rVV10 gives an atomically thin sheet of SnGeSe2 a CBM depth below vacuum of 3.47 eV.
HSE06 gives Sn_B in tetragonal CuBS2 in I-42d, no. 122 (1 in 8) (remark: doubtful) a net spin magnetisation per cell of 0.500 Bohr magnetons and a highest spin magnetic moment among all atomic sites of 0.111 Bohr magnetons.